Relaxed structures from a DFT study of these cases:
- a 2-atom Ag cluster on β-Si3N4(10-10) with 4.5 NH2 and 4.5 NH per nm²
- a single Ag adatom on β-Si3N4(10-10) with 4.5 NH2 and 4.5 NH per nm²
- a 3-atom Ag cluster on β-Si3N4(10-10) with 4.5 NH2 and 4.5 NH per nm²
- a 4-atom Ag cluster on β-Si3N4(10-10) with 4.5 NH2 and 4.5 NH per nm²
- a 5-atom Ag cluster on β-Si3N4(10-10) with 4.5 NH2 and 4.5 NH per nm²
- a 6-atom Ag cluster on β-Si3N4(10-10) with 4.5 NH2 and 4.5 NH per nm²

They can include metastable forms and reference structures, such as a clean host or a free molecule. Learned potentials proposed many of the starting structures, and made any amorphous part.

A slab (Ag2H30N54Si36), relaxed in r2SCAN+rVV10 with the first 48 atoms held:
122
Lattice="11.5584 0 0 -1.5723 11.451 0 0 0 27.6" pbc="T T F"
H 10.956 0.417 2
H 8.768 2.326 2
H 6.58 4.234 2
H 4.391 6.142 2
H 2.203 8.051 2
H 0.014 9.96 2
H 4.838 0.961 3.159
H 2.649 2.87 3.159
H 0.461 4.778 3.159
H 9.831 6.686 3.159
H 7.642 8.595 3.159
H 5.454 10.504 3.159
Si 10.872 0.317 3.477
Si 8.683 2.225 3.477
Si 6.495 4.134 3.477
Si 4.306 6.042 3.477
Si 2.118 7.951 3.477
Si -0.071 9.859 3.477
N 5.232 0.477 3.956
N 9.247 0.663 3.975
N 3.044 2.386 3.956
N 7.058 2.571 3.975
N 0.855 4.294 3.956
N 4.87 4.48 3.975
N 10.225 6.203 3.956
N 2.681 6.388 3.975
N 8.037 8.111 3.956
N 0.493 8.297 3.975
N 5.848 10.02 3.956
N 9.863 10.205 3.975
N 0.355 1.511 4.179
N 9.725 3.42 4.179
N 7.536 5.328 4.179
N 5.348 7.237 4.179
N 3.159 9.145 4.179
N 0.971 11.054 4.179
Si 1.998 1.186 4.629
Si -0.19 3.095 4.629
Si 9.18 5.004 4.629
Si 6.991 6.912 4.629
Si 4.803 8.82 4.629
Si 2.614 10.729 4.629
Si 6.138 1.516 4.997
Si 3.95 3.425 4.997
Si 1.761 5.333 4.997
Si -0.427 7.242 4.997
Si 8.943 9.15 4.997
Si 6.754 11.059 4.997
N 7.253 0.596 5.941
N 5.061 2.503 5.95
N 2.875 4.414 5.947
N 0.684 6.325 5.945
N 10.057 8.234 5.943
N 7.871 10.145 5.939
N 2.107 1.262 6.357
N -0.072 3.173 6.359
N 9.308 5.086 6.359
N 7.124 7.01 6.363
N 4.941 8.932 6.364
N 2.715 10.803 6.353
Si 3.23 0.345 7.31
Si 1.048 2.254 7.315
Si 10.424 4.162 7.315
Si 8.236 6.067 7.307
Si 6.035 7.985 7.309
Si 3.843 9.895 7.309
Si 7.373 0.743 7.663
Si 5.187 2.641 7.677
Si 2.999 4.55 7.674
Si 0.81 6.46 7.671
Si 10.198 8.376 7.662
Si 8.004 10.291 7.659
N 9.01 0.402 8.122
N 2.441 6.126 8.139
N 0.261 8.04 8.147
N 9.632 9.949 8.126
N 6.824 2.312 8.151
N 4.633 4.215 8.158
N 4.146 1.422 8.283
N 1.945 3.344 8.292
N -0.25 5.26 8.3
N 9.129 7.17 8.305
N 7.027 9.007 8.346
N 4.776 10.965 8.272
N 0.164 1.226 8.4
N 9.537 3.128 8.39
N 7.345 5.038 8.371
N 5.144 6.944 8.357
N 2.964 8.858 8.375
N 0.777 10.771 8.393
H 7.725 8.345 8.726
Si 10.085 1.546 8.861
Si 7.905 3.464 8.868
Si 5.715 5.376 8.859
Si 3.518 7.278 8.859
Si 1.34 9.194 8.875
Si -0.854 11.095 8.866
H 9.493 6.73 9.142
H 2.155 3.017 9.225
H 0.047 4.865 9.182
H 4.497 11.043 9.246
H 4.181 1.223 9.273
Ag 6.042 9.527 10.31
N 10 1.222 10.548
N 7.851 3.202 10.565
N 5.685 5.138 10.565
N 3.462 6.973 10.552
N 1.321 8.925 10.571
N -0.918 10.783 10.559
H 9.07 1.324 10.939
H 2.527 7.117 10.921
H 6.961 3.457 10.98
H 4.785 5.41 10.954
H 0.446 9.177 11.015
H 9.722 10.964 10.951
H 10.658 1.717 11.137
H 8.599 3.622 11.101
H 6.403 5.653 11.063
H 4.086 7.575 11.09
H 2.104 9.318 11.085
H -0.226 11.269 11.116
Ag 4.749 10.13 12.419

A slab (Ag2H30N54Si36), relaxed in r2SCAN+rVV10 with the first 48 atoms held:
122
Lattice="11.5584 0 0 -1.5723 11.451 0 0 0 27.6" pbc="T T F"
H 10.956 0.417 2
H 8.768 2.326 2
H 6.58 4.234 2
H 4.391 6.142 2
H 2.203 8.051 2
H 0.014 9.96 2
H 4.838 0.961 3.159
H 2.649 2.87 3.159
H 0.461 4.778 3.159
H 9.831 6.686 3.159
H 7.642 8.595 3.159
H 5.454 10.504 3.159
Si 10.872 0.317 3.477
Si 8.683 2.225 3.477
Si 6.495 4.134 3.477
Si 4.306 6.042 3.477
Si 2.118 7.951 3.477
Si -0.071 9.859 3.477
N 5.232 0.477 3.956
N 9.247 0.663 3.975
N 3.044 2.386 3.956
N 7.058 2.571 3.975
N 0.855 4.294 3.956
N 4.87 4.48 3.975
N 10.225 6.203 3.956
N 2.681 6.388 3.975
N 8.037 8.111 3.956
N 0.493 8.297 3.975
N 5.848 10.02 3.956
N 9.863 10.205 3.975
N 0.355 1.511 4.179
N 9.725 3.42 4.179
N 7.536 5.328 4.179
N 5.348 7.237 4.179
N 3.159 9.145 4.179
N 0.971 11.054 4.179
Si 1.998 1.186 4.629
Si -0.19 3.095 4.629
Si 9.18 5.004 4.629
Si 6.991 6.912 4.629
Si 4.803 8.82 4.629
Si 2.614 10.729 4.629
Si 6.138 1.516 4.997
Si 3.95 3.425 4.997
Si 1.761 5.333 4.997
Si -0.427 7.242 4.997
Si 8.943 9.15 4.997
Si 6.754 11.059 4.997
N 7.253 0.596 5.94
N 5.06 2.502 5.95
N 2.874 4.414 5.948
N 0.684 6.325 5.946
N 10.058 8.234 5.943
N 7.871 10.145 5.939
N 2.105 1.263 6.356
N -0.073 3.173 6.358
N 9.306 5.087 6.358
N 7.123 7.01 6.363
N 4.941 8.934 6.364
N 2.714 10.805 6.352
Si 3.228 0.347 7.31
Si 1.045 2.254 7.313
Si 10.422 4.162 7.315
Si 8.235 6.067 7.307
Si 6.034 7.986 7.309
Si 3.842 9.898 7.308
Si 7.373 0.745 7.66
Si 5.185 2.641 7.677
Si 2.998 4.55 7.676
Si 0.81 6.461 7.673
Si 10.198 8.376 7.664
Si 8.004 10.291 7.658
N 9.01 0.404 8.116
N 6.824 2.313 8.148
N 2.441 6.126 8.145
N 9.632 9.95 8.127
N 4.632 4.216 8.156
N 0.26 8.041 8.15
N 4.148 1.42 8.283
N 1.943 3.344 8.29
N -0.253 5.261 8.298
N 9.127 7.171 8.305
N 7.025 9.009 8.345
N 4.776 10.966 8.271
N 0.162 1.228 8.401
N 9.536 3.13 8.392
N 7.344 5.039 8.371
N 5.143 6.945 8.355
N 2.962 8.86 8.373
N 0.775 10.773 8.393
H 7.721 8.348 8.729
Si 10.082 1.546 8.861
Si 7.903 3.465 8.868
Si 5.714 5.376 8.86
Si 3.519 7.282 8.861
Si 1.34 9.197 8.876
Si -0.855 11.096 8.868
H 9.484 6.732 9.145
H 2.105 3.047 9.241
H 0.022 4.881 9.194
H 4.462 11.079 9.231
H 4.137 1.258 9.281
Ag 6.03 9.559 10.299
N 9.993 1.213 10.546
N 7.846 3.196 10.563
N 5.681 5.135 10.563
N 3.47 6.986 10.556
N 1.326 8.935 10.573
N -0.917 10.786 10.561
H 9.062 1.314 10.936
H 2.538 7.135 10.931
H 6.951 3.431 10.979
H 4.786 5.418 10.956
H 0.453 9.187 11.019
H 9.722 10.954 10.956
H 10.651 1.701 11.141
H 8.586 3.62 11.107
H 6.41 5.631 11.063
H 4.102 7.586 11.087
H 2.112 9.329 11.082
H -0.227 11.271 11.12
Ag 4.759 10.142 12.427

A slab (Ag2H30N54Si36), relaxed in PBEsol with the first 48 atoms held:
122
Lattice="11.5584 0 0 -1.5723 11.451 0 0 0 27.6" pbc="T T F"
H 10.956 0.417 2
H 8.768 2.326 2
H 6.58 4.234 2
H 4.391 6.142 2
H 2.203 8.051 2
H 0.014 9.96 2
H 4.838 0.961 3.159
H 2.649 2.87 3.159
H 0.461 4.778 3.159
H 9.831 6.686 3.159
H 7.642 8.595 3.159
H 5.454 10.504 3.159
Si 10.872 0.317 3.477
Si 8.683 2.225 3.477
Si 6.495 4.134 3.477
Si 4.306 6.042 3.477
Si 2.118 7.951 3.477
Si -0.071 9.859 3.477
N 5.232 0.477 3.956
N 9.247 0.663 3.975
N 3.044 2.386 3.956
N 7.058 2.571 3.975
N 0.855 4.294 3.956
N 4.87 4.48 3.975
N 10.225 6.203 3.956
N 2.681 6.388 3.975
N 8.037 8.111 3.956
N 0.493 8.297 3.975
N 5.848 10.02 3.956
N 9.863 10.205 3.975
N 0.355 1.511 4.179
N 9.725 3.42 4.179
N 7.536 5.328 4.179
N 5.348 7.237 4.179
N 3.159 9.145 4.179
N 0.971 11.054 4.179
Si 1.998 1.186 4.629
Si -0.19 3.095 4.629
Si 9.18 5.004 4.629
Si 6.991 6.912 4.629
Si 4.803 8.82 4.629
Si 2.614 10.729 4.629
Si 6.138 1.516 4.997
Si 3.95 3.425 4.997
Si 1.761 5.333 4.997
Si -0.427 7.242 4.997
Si 8.943 9.15 4.997
Si 6.754 11.059 4.997
N 2.877 4.415 5.95
N 0.688 6.321 5.941
N 10.057 8.233 5.948
N 7.262 0.614 5.961
N 5.075 2.518 5.962
N 7.874 10.149 5.951
N 2.124 1.269 6.367
N -0.056 3.189 6.36
N 9.29 5.085 6.354
N 7.108 7.008 6.361
N 4.921 8.913 6.37
N 2.734 10.809 6.372
Si 3.252 0.367 7.332
Si 1.07 2.282 7.323
Si 10.44 4.191 7.31
Si 8.244 6.098 7.309
Si 6.048 8.002 7.324
Si 3.864 9.91 7.336
Si 7.39 0.748 7.698
Si 5.21 2.653 7.702
Si 3.015 4.554 7.679
Si 0.819 6.46 7.666
Si 10.193 8.36 7.674
Si 8 10.271 7.679
N 2.463 6.141 8.122
N 0.286 8.054 8.118
N 9.032 0.396 8.172
N 6.854 2.329 8.216
N 4.65 4.234 8.175
N 9.641 9.94 8.161
N 4.185 1.419 8.327
N 1.998 3.331 8.305
N -0.218 5.261 8.281
N 9.128 7.178 8.31
N 6.952 9.07 8.345
N 4.787 10.972 8.339
N 0.173 1.255 8.416
N 9.545 3.153 8.382
N 7.337 5.075 8.377
N 5.154 6.983 8.417
N 2.977 8.884 8.447
N 0.778 10.792 8.429
Si 10.082 1.588 8.863
Si 7.932 3.537 8.889
Si 5.716 5.403 8.88
Si 3.512 7.284 8.871
Si 1.329 9.205 8.88
Si -0.87 11.122 8.863
H 7.427 8.529 9.075
H 5.229 10.46 9.108
H 4.549 0.96 9.165
H 2.214 2.99 9.241
H -0.392 5.259 9.302
H 9.362 6.831 9.262
N 9.829 1.491 10.583
N 7.995 3.612 10.645
N 5.693 5.181 10.604
N 3.351 6.943 10.564
N 1.111 8.972 10.625
N -1.009 10.878 10.585
H 2.407 6.715 10.892
H 9.819 10.25 10.918
H 9.821 0.552 10.976
H 8.366 2.723 11.015
H 7.063 3.853 11.023
H 4.758 5.407 10.968
H 0.479 9.731 10.955
H 6.367 5.791 11.08
Ag -0.306 7.169 11.14
H 0.679 0.222 11.211
H 10.425 2.099 11.151
Ag 9.509 5.262 11.153
H 3.84 7.52 11.247
H 1.988 8.989 11.151

A slab (Ag2H30N54Si36), relaxed in rev-vdW-DF2 with the first 48 atoms held:
122
Lattice="11.5584 0 0 -1.5723 11.451 0 0 0 27.6" pbc="T T F"
H 10.956 0.417 2
H 8.768 2.326 2
H 6.58 4.234 2
H 4.391 6.142 2
H 2.203 8.051 2
H 0.014 9.96 2
H 4.838 0.961 3.159
H 2.649 2.87 3.159
H 0.461 4.778 3.159
H 9.831 6.686 3.159
H 7.642 8.595 3.159
H 5.454 10.504 3.159
Si 10.872 0.317 3.477
Si 8.683 2.225 3.477
Si 6.495 4.134 3.477
Si 4.306 6.042 3.477
Si 2.118 7.951 3.477
Si -0.071 9.859 3.477
N 5.232 0.477 3.956
N 9.247 0.663 3.975
N 3.044 2.386 3.956
N 7.058 2.571 3.975
N 0.855 4.294 3.956
N 4.87 4.48 3.975
N 10.225 6.203 3.956
N 2.681 6.388 3.975
N 8.037 8.111 3.956
N 0.493 8.297 3.975
N 5.848 10.02 3.956
N 9.863 10.205 3.975
N 0.355 1.511 4.179
N 9.725 3.42 4.179
N 7.536 5.328 4.179
N 5.348 7.237 4.179
N 3.159 9.145 4.179
N 0.971 11.054 4.179
Si 1.998 1.186 4.629
Si -0.19 3.095 4.629
Si 9.18 5.004 4.629
Si 6.991 6.912 4.629
Si 4.803 8.82 4.629
Si 2.614 10.729 4.629
Si 6.138 1.516 4.997
Si 3.95 3.425 4.997
Si 1.761 5.333 4.997
Si -0.427 7.242 4.997
Si 8.943 9.15 4.997
Si 6.754 11.059 4.997
N 0.689 6.322 5.947
N 7.259 0.61 5.964
N 5.073 2.515 5.965
N 2.877 4.412 5.955
N 10.059 8.235 5.952
N 7.872 10.145 5.955
N 2.119 1.279 6.37
N -0.071 3.185 6.364
N 9.285 5.085 6.361
N 7.103 7.006 6.366
N 4.92 8.915 6.372
N 2.731 10.815 6.374
Si 3.254 0.38 7.338
Si 1.068 2.291 7.33
Si 10.438 4.197 7.321
Si 8.246 6.105 7.322
Si 6.052 8.01 7.333
Si 3.868 9.92 7.341
Si 7.401 0.762 7.701
Si 5.221 2.668 7.704
Si 3.023 4.571 7.684
Si 0.828 6.476 7.675
Si 10.205 8.376 7.68
Si 8.012 10.284 7.685
N 2.475 6.16 8.132
N 0.299 8.072 8.136
N 9.048 0.416 8.169
N 6.867 2.347 8.211
N 4.665 4.255 8.171
N 9.656 9.959 8.163
N 4.183 1.445 8.315
N 1.985 3.361 8.304
N -0.213 5.274 8.29
N 9.147 7.184 8.31
N 6.963 9.083 8.338
N 4.789 10.992 8.328
N 0.184 1.277 8.449
N 9.556 3.174 8.424
N 7.352 5.095 8.42
N 5.167 7.003 8.448
N 2.989 8.903 8.467
N 0.788 10.816 8.455
Si 10.089 1.601 8.887
Si 7.934 3.545 8.916
Si 5.723 5.418 8.904
Si 3.522 7.302 8.892
Si 1.342 9.228 8.902
Si -0.863 11.139 8.886
H 7.322 8.62 9.174
H 5.084 10.584 9.214
H 4.354 1.127 9.268
H 1.937 3.228 9.312
H -0.389 5.269 9.305
H 9.325 6.878 9.28
N 9.825 1.466 10.606
N 5.671 5.17 10.627
N 3.352 6.958 10.587
N -1.021 10.882 10.605
N 7.964 3.576 10.678
N 1.155 9.005 10.655
H 2.414 6.743 10.93
H 9.836 10.222 10.94
H 9.829 0.519 10.979
H 8.324 2.689 11.049
H 4.732 5.35 10.993
H 0.543 9.754 11.015
H 7.034 3.803 11.053
H 6.325 5.772 11.138
H 10.405 2.064 11.2
Ag -0.32 7.179 11.244
H 2.036 9 11.169
H 0.672 0.206 11.251
Ag 9.484 5.251 11.261
H 3.874 7.502 11.273

A slab (Ag2H30N54Si36), relaxed in PBEsol with the first 48 atoms held:
122
Lattice="11.5584 0 0 -1.5723 11.451 0 0 0 27.6" pbc="T T F"
H 10.956 0.417 2
H 8.768 2.326 2
H 6.58 4.234 2
H 4.391 6.142 2
H 2.203 8.051 2
H 0.014 9.96 2
H 4.838 0.961 3.159
H 2.649 2.87 3.159
H 0.461 4.778 3.159
H 9.831 6.686 3.159
H 7.642 8.595 3.159
H 5.454 10.504 3.159
Si 10.872 0.317 3.477
Si 8.683 2.225 3.477
Si 6.495 4.134 3.477
Si 4.306 6.042 3.477
Si 2.118 7.951 3.477
Si -0.071 9.859 3.477
N 5.232 0.477 3.956
N 9.247 0.663 3.975
N 3.044 2.386 3.956
N 7.058 2.571 3.975
N 0.855 4.294 3.956
N 4.87 4.48 3.975
N 10.225 6.203 3.956
N 2.681 6.388 3.975
N 8.037 8.111 3.956
N 0.493 8.297 3.975
N 5.848 10.02 3.956
N 9.863 10.205 3.975
N 0.355 1.511 4.179
N 9.725 3.42 4.179
N 7.536 5.328 4.179
N 5.348 7.237 4.179
N 3.159 9.145 4.179
N 0.971 11.054 4.179
Si 1.998 1.186 4.629
Si -0.19 3.095 4.629
Si 9.18 5.004 4.629
Si 6.991 6.912 4.629
Si 4.803 8.82 4.629
Si 2.614 10.729 4.629
Si 6.138 1.516 4.997
Si 3.95 3.425 4.997
Si 1.761 5.333 4.997
Si -0.427 7.242 4.997
Si 8.943 9.15 4.997
Si 6.754 11.059 4.997
N 10.061 8.238 5.947
N 7.254 0.599 5.952
N 5.064 2.507 5.956
N 2.878 4.418 5.952
N 0.687 6.328 5.95
N 7.872 10.146 5.95
N 2.117 1.264 6.363
N -0.062 3.178 6.365
N 9.315 5.09 6.364
N 7.13 7.013 6.369
N 4.942 8.926 6.368
N 2.723 10.801 6.358
Si 3.241 0.349 7.322
Si 1.059 2.26 7.325
Si 10.433 4.169 7.327
Si 8.244 6.072 7.316
Si 6.041 7.989 7.321
Si 3.852 9.897 7.321
Si 7.379 0.744 7.68
Si 5.193 2.644 7.689
Si 3.004 4.554 7.685
Si 0.816 6.465 7.682
Si 10.207 8.384 7.67
Si 8.008 10.294 7.677
N 9.643 9.956 8.142
N 9.017 0.406 8.15
N 6.831 2.317 8.169
N 4.64 4.22 8.171
N 2.448 6.132 8.154
N 0.27 8.047 8.157
N 4.144 1.431 8.311
N 1.947 3.35 8.324
N -0.244 5.264 8.33
N 9.136 7.177 8.328
N 4.783 10.963 8.29
N 0.175 1.231 8.417
N 9.546 3.134 8.406
N 7.355 5.046 8.391
N 5.152 6.948 8.378
N 2.976 8.864 8.402
N 7.05 8.992 8.376
N 0.791 10.775 8.416
H 7.788 8.304 8.694
Si 10.097 1.554 8.89
Si 7.914 3.469 8.893
Si 5.722 5.378 8.886
Si 3.526 7.282 8.89
Si 1.35 9.196 8.903
Si -0.842 11.101 8.893
H 0.152 4.795 9.148
H 9.561 6.689 9.122
H 2.279 2.923 9.189
H 4.319 1.115 9.264
H 4.662 10.888 9.31
Ag 6.116 9.387 10.338
N 10.012 1.248 10.589
N 7.845 3.212 10.6
N 5.676 5.139 10.599
N 3.462 6.973 10.59
N 1.31 8.92 10.605
N -0.915 10.799 10.595
H 2.509 7.144 10.941
H 9.068 1.413 10.963
H 6.936 3.513 10.981
H 4.753 5.439 10.956
H 0.417 9.213 11.021
H 9.71 11.025 10.966
H 8.588 3.676 11.127
H 6.381 5.695 11.093
H 4.087 7.606 11.12
H 2.096 9.328 11.123
H -0.22 11.316 11.14
H 10.68 1.774 11.156
Ag 4.853 9.875 12.481

A slab (Ag2H30N54Si36), relaxed in rev-vdW-DF2 with the first 48 atoms held:
122
Lattice="11.5584 0 0 -1.5723 11.451 0 0 0 27.6" pbc="T T F"
H 10.956 0.417 2
H 8.768 2.326 2
H 6.58 4.234 2
H 4.391 6.142 2
H 2.203 8.051 2
H 0.014 9.96 2
H 4.838 0.961 3.159
H 2.649 2.87 3.159
H 0.461 4.778 3.159
H 9.831 6.686 3.159
H 7.642 8.595 3.159
H 5.454 10.504 3.159
Si 10.872 0.317 3.477
Si 8.683 2.225 3.477
Si 6.495 4.134 3.477
Si 4.306 6.042 3.477
Si 2.118 7.951 3.477
Si -0.071 9.859 3.477
N 5.232 0.477 3.956
N 9.247 0.663 3.975
N 3.044 2.386 3.956
N 7.058 2.571 3.975
N 0.855 4.294 3.956
N 4.87 4.48 3.975
N 10.225 6.203 3.956
N 2.681 6.388 3.975
N 8.037 8.111 3.956
N 0.493 8.297 3.975
N 5.848 10.02 3.956
N 9.863 10.205 3.975
N 0.355 1.511 4.179
N 9.725 3.42 4.179
N 7.536 5.328 4.179
N 5.348 7.237 4.179
N 3.159 9.145 4.179
N 0.971 11.054 4.179
Si 1.998 1.186 4.629
Si -0.19 3.095 4.629
Si 9.18 5.004 4.629
Si 6.991 6.912 4.629
Si 4.803 8.82 4.629
Si 2.614 10.729 4.629
Si 6.138 1.516 4.997
Si 3.95 3.425 4.997
Si 1.761 5.333 4.997
Si -0.427 7.242 4.997
Si 8.943 9.15 4.997
Si 6.754 11.059 4.997
N 7.253 0.597 5.952
N 5.062 2.504 5.96
N 2.875 4.415 5.957
N 0.685 6.325 5.955
N 10.059 8.235 5.953
N 7.872 10.146 5.951
N 2.11 1.262 6.368
N -0.07 3.174 6.369
N 9.308 5.087 6.369
N 7.126 7.013 6.375
N 4.939 8.928 6.374
N 2.717 10.803 6.363
Si 3.241 0.355 7.332
Si 1.058 2.264 7.335
Si 10.433 4.172 7.336
Si 8.245 6.076 7.327
Si 6.042 7.996 7.332
Si 3.852 9.905 7.331
Si 7.387 0.757 7.681
Si 5.201 2.654 7.695
Si 3.013 4.564 7.691
Si 0.825 6.475 7.688
Si 10.214 8.392 7.678
Si 8.017 10.308 7.677
N 9.029 0.424 8.142
N 9.652 9.97 8.143
N 6.843 2.332 8.169
N 4.651 4.234 8.174
N 2.46 6.145 8.157
N 0.281 8.06 8.163
N 4.159 1.434 8.312
N 1.957 3.357 8.319
N -0.24 5.275 8.326
N 9.14 7.186 8.333
N 4.793 10.973 8.294
N 9.557 3.151 8.442
N 7.364 5.061 8.425
N 5.162 6.964 8.41
N 2.984 8.88 8.432
N 7.044 9.016 8.382
N 0.798 10.792 8.448
N 0.184 1.248 8.452
H 7.763 8.337 8.73
Si 10.1 1.563 8.912
Si 7.919 3.479 8.918
Si 5.728 5.389 8.909
Si 3.531 7.292 8.91
Si 1.354 9.207 8.925
Si -0.84 11.11 8.916
H 0.044 4.884 9.224
H 9.501 6.741 9.179
H 4.228 1.204 9.303
H 2.161 3.025 9.261
H 4.594 10.974 9.301
Ag 6.167 9.478 10.41
N 9.996 1.221 10.606
N 7.842 3.194 10.622
N 5.671 5.124 10.621
N 3.452 6.966 10.61
N 1.303 8.912 10.628
N -0.927 10.78 10.616
H 9.051 1.334 10.985
H 6.932 3.454 11.019
H 4.75 5.389 10.994
H 2.502 7.109 10.967
H 0.403 9.162 11.048
H 9.696 10.966 10.993
H 6.375 5.656 11.141
H 10.651 1.727 11.204
H 8.58 3.632 11.174
H 4.075 7.567 11.166
H 2.068 9.325 11.168
H -0.242 11.277 11.188
Ag 4.887 10.072 12.557

A slab (Ag3H30N54Si36, net moment 1 μB), relaxed in r2SCAN+rVV10 with the first 48 atoms held:
123
Lattice="11.5584 0 0 -1.5723 11.451 0 0 0 27.6" pbc="T T F"
H 10.956 0.417 2
H 8.768 2.326 2
H 6.58 4.234 2
H 4.391 6.142 2
H 2.203 8.051 2
H 0.014 9.96 2
H 4.838 0.961 3.159
H 2.649 2.87 3.159
H 0.461 4.778 3.159
H 9.831 6.686 3.159
H 7.642 8.595 3.159
H 5.454 10.504 3.159
Si 10.872 0.317 3.477
Si 8.683 2.225 3.477
Si 6.495 4.134 3.477
Si 4.306 6.042 3.477
Si 2.118 7.951 3.477
Si -0.071 9.859 3.477
N 5.232 0.477 3.956
N 9.247 0.663 3.975
N 3.044 2.386 3.956
N 7.058 2.571 3.975
N 0.855 4.294 3.956
N 4.87 4.48 3.975
N 10.225 6.203 3.956
N 2.681 6.388 3.975
N 8.037 8.111 3.956
N 0.493 8.297 3.975
N 5.848 10.02 3.956
N 9.863 10.205 3.975
N 0.355 1.511 4.179
N 9.725 3.42 4.179
N 7.536 5.328 4.179
N 5.348 7.237 4.179
N 3.159 9.145 4.179
N 0.971 11.054 4.179
Si 1.998 1.186 4.629
Si -0.19 3.095 4.629
Si 9.18 5.004 4.629
Si 6.991 6.912 4.629
Si 4.803 8.82 4.629
Si 2.614 10.729 4.629
Si 6.138 1.516 4.997
Si 3.95 3.425 4.997
Si 1.761 5.333 4.997
Si -0.427 7.242 4.997
Si 8.943 9.15 4.997
Si 6.754 11.059 4.997
N 7.25 0.599 5.947
N 5.062 2.507 5.944
N 2.879 4.421 5.938
N 0.691 6.323 5.94
N 7.868 10.14 5.949
N 10.054 8.227 5.951
N 2.128 1.279 6.362
N -0.049 3.213 6.368
N 9.279 5.08 6.354
N 7.095 6.984 6.356
N 4.916 8.895 6.358
N 2.738 10.809 6.358
Si 3.24 0.338 7.309
Si 1.042 2.255 7.308
Si 10.403 4.167 7.308
Si 8.216 6.069 7.311
Si 6.036 7.976 7.314
Si 3.854 9.884 7.315
Si 7.374 0.731 7.674
Si 5.197 2.645 7.665
Si 3.015 4.564 7.655
Si 0.808 6.47 7.66
Si 10.174 8.364 7.68
Si 7.989 10.273 7.678
N 6.819 2.309 8.145
N 4.637 4.22 8.132
N 2.441 6.124 8.121
N 9.005 0.399 8.151
N 0.253 8.031 8.154
N 9.622 9.938 8.162
N 4.128 1.442 8.307
N 2.021 3.291 8.336
N -0.223 5.237 8.292
N 9.142 7.137 8.285
N 6.938 9.063 8.29
N 4.741 10.98 8.299
N 0.15 1.217 8.357
N 9.521 3.131 8.371
N 7.338 5.042 8.393
N 5.152 6.948 8.397
N 2.966 8.851 8.389
N 0.776 10.76 8.373
H 2.689 2.646 8.781
Si 10.084 1.555 8.865
Si 7.896 3.462 8.872
Si 5.709 5.368 8.873
Si 3.516 7.269 8.863
Si 1.335 9.186 8.871
Si -0.854 11.098 8.864
H -0.715 5.525 9.137
H 4.479 1.01 9.153
H 7.107 8.762 9.24
H 5.015 10.603 9.195
H 9.1 7.002 9.289
Ag 0.937 3.983 10.216
N 10.05 1.277 10.561
N 7.862 3.168 10.565
N 5.655 5.065 10.564
N 3.434 6.947 10.55
N 1.285 8.913 10.567
N -0.885 10.852 10.566
H 9.14 1.49 10.958
H 6.96 3.369 10.983
H 4.749 5.24 10.984
H 2.516 7.108 10.951
H 0.384 9.129 10.982
H 9.768 11.086 10.964
H 10.747 1.804 11.085
H 8.585 3.657 11.09
H 6.379 5.504 11.119
H 4.13 7.403 11.126
H 2.012 9.366 11.106
H -0.181 11.374 11.076
Ag 10.764 5.258 11.819
Ag 0.956 3.379 12.754
